First-principles data

spin-polarized r2SCAN+rVV10 on geometries relaxed without spin gives a shorted capacitor of polar (Pca21) Hf0.5Zr0.5O2 (001) between Ti-ended TiN(111) electrodes (8 cation planes thick, ordered alloy, rock-salt TiN strained to fit the film, single domain, polarization counted from cubic fluorite, with Al in place of all the outermost cations and 1/2 O removed for each outermost cation at its top interface) (remark: not checked against measurements; an interface reacted) an areal energy difference ΔE/A (polarised up minus polarised down) of -0.50 J m-2.